| Crystal | Case | Functional | Remark | Result |
|---|---|---|---|---|
| a-SiO2 (4.1 OH/nm²) | reaction O-H* + Ru(cymene)(chd) → O-Ru(chd)(cymene·H)* (Ru(cymene)(chd) = (1,3-cyclohexadiene)(p-cymene)ruthenium), 1.45 nm² cell | rev-vdW-DF2//r2SCAN+rVV10 | r2SCAN+rVV10 missed its lab check on barriers; a lower path may exist; one patch of a glass that a learned potential made; the adsorbed and transition states count from slightly different forms of the surface; the reference surface relaxed to a lower form; the slab has a lower form | ΔE‡ (from the adsorbed state) 1.39 eV |
| otherwise hydrogen-terminated Si(110) surface | reaction GeH3SiH3(g) → GeH3* + SiH3* (dissociative adsorption) at two bonded surface atoms (bare Si and bare Si), 1.25 nm² cell | HSE06-D3(BJ)//r2SCAN+rVV10 | r2SCAN+rVV10 missed its lab check on barriers; a lower path may exist | transition-state energy above the adsorbed reactants 0.70 eV; ΔETS (vs. separated reactants) 0.00 eV; activation barrier for the reverse reaction 2.77 eV; overall barrier height, max(Ej − Ei) over all states i and later states j 0.70 eV |